formula  symmetry  system  theory  remark  result
monoclinic GdGa3O6  C2/m, no. 12  -  MS1  -  electron effective mass 0.31 m_e
rhombohedral ScZrN2  R-3m, no. 166  -  DFT-PBEsol  -  second-order elastic constant C13 133.1 GPa; second-order elastic constant C33 446.8 GPa; second-order elastic constant C44 182.9 GPa; Poisson's ratio (Hill) 0.207; polycrystalline P-wave velocity 8.912 km s⁻¹; isotropic aggregate V_S 5.419 km s⁻¹
orthorhombic Si2CGe(100) surface  Fmm2, no. 42  5.2 Å slab  DFT-HSE06  -  valence band maximum below the vacuum level 5.23 eV
trigonal TaWMo2C4(11-20) surface  P3m1, no. 156  7.3 Å slab  DFT-HSE06  doubtful: it includes the strain energy of another functional's geometry  E_surf 3.60 J m-2
A15 Ti3Ir  -  Al_Ti defect, 1 in every 24 substituted  vdW-DF3-opt2  doubtful: it includes the strain energy of another functional's geometry  energy of substitution -0.39 eV
LaRhPdSi2  I-4m2  -  MS-B86bl  doubtful: it includes the strain energy of another functional's geometry  enthalpy of formation -0.96 eV per atom
orthorhombic TaIr  Pmma, no. 51  Co_Ir defect (site 2 of 2), 1 in every 12 substituted  SevenNet-0 (machine-learned potential)  -  energy of substitution 1.23 eV
tetragonal BaNb4O6  P4/mmm, no. 123  Ag_Nb defect (5-fold site), 1 in every 16 substituted  DFT-HSE06  -  energy of substitution 4.18 eV
orthorhombic Cd2HgS2Se  Imm2, no. 44  Cl_Se defect, 1 in every 5 substituted  DFT-r2SCAN  -  lattice parameter a 4.225 Å; lattice parameter b 4.257 Å; lattice constant c 18.08 Å; average distance from the dopant site to its 4 nearest neighbors 2.891 Å; change in cell volume per atom 1.469 %
orthorhombic Hf6CuZn5(001) surface  Immm, no. 71  13.8 Å slab  DFT-r2SCAN  -  E_surf 1.91 J m-2
orthorhombic Y5AgZn2  Fmmm, no. 69  Lu_Y defect (15-fold site), 1 in every 20 substituted  DFT-r2SCAN  -  energy of substitution 0.08 eV
trigonal La2Au3Zn6  P31m, no. 157  v_Au^{0} defect, 33-site supercell  DFT-r2SCAN  -  mean density of states in a window of roughly ±0.4 eV centred on E_F 0.552 states/eV per atom
cubic TaMnFeSn(110) surface  F-43m, no. 216  6.4 Å slab  DFT-PBEsol  -  computed bandgap 0.00 eV
14H polytype of lead iodide  -  2D sheet, 1L  r2SCAN+rVV10+SOC  -  valence band maximum below the vacuum level 6.46 eV
orthorhombic Ru2Co3NiAl6  Pmmm, no. 47  C_i^{0} defect, 24-site supercell  PBEsol+DMFT  -  maximum dynamically screened moment of a d shell in the paramagnetic state 0.246 Bohr magnetons; largest instantaneous d-electron local moment 1.401 Bohr magnetons
cubic MgVRuCo  F-43m, no. 216  Va_Mg^{0} defect, 32-site supercell  DFT-r2SCAN  -  average outward breathing displacement of the defect's nearest neighbours -0.091 Å; maximum host-atom displacement 0.111 Å
trigonal LiBa3Ru2O9  P-3m1, no. 164  v_O^{0} defect (next to 2 Ru), relative to the pure elements, supercell of 30 atoms  SevenNet-0 (machine-learned potential)  -  formation energy 1.89 eV
tetragonal Ga5P4Sb  I-4, no. 82  -  DFT-PBEsol  -  hole eff. mass (directional harmonic avg.) 0.188 m_e; Voigt–Reuss–Hill shear modulus 47.66 GPa; Young's modulus (Voigt–Reuss–Hill average) 118.3 GPa; second-order elastic constant C11 130.6 GPa; second-order elastic constant C12 44.21 GPa
rhombohedral V4Mo3  R-3m, no. 166  Va_Mo^{0} defect (next to 8 V), 28-atom simulation cell, V-rich chemical potentials  r2SCAN-L  doubtful: it includes the strain energy of another functional's geometry  formation energy 3.02 eV
hexagonal ScGaAlN3  P63mc, no. 186  C_N defect (next to 3 Al and 1 Sc), 1 in every 18 substituted  DFT-PBEsol  -  net μ_spin per cell 1 Bohr magnetons; max. atomic spin moment m_s 0.481 Bohr magnetons
tetragonal Cd2GeSe4  I-4, no. 82  Cd_i^{0} defect, 35-site supercell  DFT-r2SCAN  -  maximum host-atom displacement 0.363 Å
orthorhombic Ba2F5  Ibam, no. 72  S_F defect (site 2 of 3), 1 in every 20 substituted  vdW-DF  doubtful: it includes the strain energy of another functional's geometry  energy of substitution -0.45 eV
tetragonal Na2TlPO4(100) surface  I-42m, no. 121  14.1 Å slab  DFT-HSE06  -  EA 2.97 eV
PtAuAgZn  P4mm  (110) surface, 6.1 Å film  DFT-r2SCAN  -  WF 4.82 eV